Calculated properties

Task: estimate the r²SCAN+rVV10, harmonic result for RbPt2Te3 (R-3m).
Answer: r2SCAN minimum phonon frequency ω_min over cell-doubling modes (< 0 if imaginary) 18 1/cm, maximum Γ-point phonon frequency ω_max (r²SCAN, no non-analytic term correction) 188 1/cm, lowest zone-center optical phonon frequency from r2SCAN (imaginary modes shown as negative) 44 1/cm, mode-averaged phonon frequency ω_avg from the r2SCAN meta-GGA 115 1/cm, r2SCAN-calculated energy of zero-point motion 21.4 meV per atom and upper-to-lower edge frequency ratio of the lowest phonon band gap (r2SCAN, 1 if no gap) 1

Q: What does r²SCAN give for MgMn2As2 (P-3m1)?
A: The maximum on-site magnetic moment is 3.98 μB, the saturation magnetisation μ_0M_s is 0.00 T and the energy of the lowest non-ferromagnetic order relative to the ferromagnetic state is -356 meV per magnetic atom.

Task: estimate the r²SCAN result for the (011) facet of BaZn2Sb2 (Pnma, orthorhombic).
Answer: γ_surf 0.53 J m⁻²

Q: What does an optimally tuned hybrid (PBE-based) give for BiTeO4 (Cc, monoclinic)?
A: The optimally tuned α_SR is 22.2 % and the spread Ω of the Wannier function used in the optimal tuning is 1.00 Å².